m-HfO2(-111) fluorinated to 18.3 F per nm², top Hf atom (originally bonded to already come out onto the surface, 6.3 Å from its site, and has 6 F) carrying 1 CH3COO (the surface has 1 F fewer), rebuilt surface geometry, in-plane cell area 1.31 nm² by r2SCAN+rVV10 (remark: a state may be metastable; the surface has many rebuilt forms, and lower ones may exist; the surface is metastable, as it has a lower form) → Bader charge of the Hf atom 2.86 e, total Bader charge of the ligands -0.63 e, outward displacement of the Hf atom -0.56 Å, length of the Hf atom's shortest bond to the surface 2.13 Å, number of the Hf atom's remaining bonds to the surface 3